MgCoCr4O8 (space group F-43m) by r²SCAN+U => shortest Mg–O distance 1.97 Å, shortest Co–O distance 1.98 Å, shortest Cr–O distance 2.00 Å